DFT results

r2SCAN on HSE06 geometries run on zinc-blende GaP (F-43m), N on P's site next to a vacancy of Ga, charge -1, spin 1, about C3v symmetry, nucleus: Ga with 4 P at 2.36 to 2.37 Å, 4.6 Å from the atom with the most spin, mean of 6 alike (remark: the isotropic part lacks core polarization; in a test radical the isotropic part was over 25% off the all-electron value) finished: gallium-69 contact hyperfine constant = -4.85 MHz, ⁶⁹Ga anisotropic hyperfine parameter b (A∥ = a + 2b) = -0.18 MHz
PBEsol on r2SCAN+rVV10 geometries run on ferroelectric Pca2_1 ZrO2(001) film sandwiched between W(110) electrodes under short-circuit conditions, N = 8 cation planes, bcc W electrodes strained to the film lattice, abrupt monodomain model, P from the cubic (Fm-3m) fluorite reference, top interface modified by −1/2 O and +1/2 N per outermost cation, P toward the top interface (remark: the same calculation in HSE06 missed its lab check) finished: electron barrier Φ_e at the interface with negative bound polarization charge = 1.29 eV, n-type SBH (polarization into the interface) = 1.12 eV, hole barrier Φ_h at the interface with negative bound polarization charge = 2.57 eV, Φ_p (P pointing toward the interface) = 2.74 eV
RPBE run on Zn at the Mo/TiN coincidence phase boundary, (110) plane of Mo against the Ti-terminated (111) plane of TiN, one solute per 0.98 nm² of interface, lattice-matched at 14:13 surface cells with a 0.8° twist, mismatch strain of 0.2% and -2.7% taken up by TiN (remark: the same calculation in r2SCAN missed its lab check; an idealized interface, with no sites tried inside the TiN) finished: change in ideal work of separation per segregant atom, Rice-Wang thermodynamic model, segregant on the Mo fracture surface (negative if embrittling) = -0.71 eV
PBEsol ΔSCF on r2SCAN+rVV10 geometries run on hydroxylated monoclinic HfO2(001) surface (7.6 bridging OH/nm²), Cl atom (in ClHf; bonded to Hf) of the adsorbed product of the step O-H* + (O)2HfCl2* → (O)3HfCl* + HCl (earlier: HfCl4 binds at O-H and loses Cl as HCl, then the grafted group loses Cl as HCl to another O-H), at a coverage of 0.95/nm² (remark: its lab check passed, but had no case like this; the product may have lower forms) finished: E_B(Cl 2p3/2) (adsorbate-free surface E_vac = 0, calibrated to one experimental line) = 203.56 eV